We ran HISS on oxygen-vacancy–sulfur complex near the interface of an amorphous HfO2 film on amorphous In2O3 (d_int = 0.0 Å (in a-HfO2, from interface #1)) (remark: one site in one model; a metastable level in HSE06; the glass itself may hold the carrier; the same calculation in HSE06 missed its lab check) and found that its +2/+1 trap level above the valence band edge of amorphous In2O3 is 2.76 eV.